DFT results

crystal, symmetry, method, spin contribution to the Mo magnetic moment [Bohr magnetons]
Mo3Sb7, Im-3m, GGA-PBE, 0.00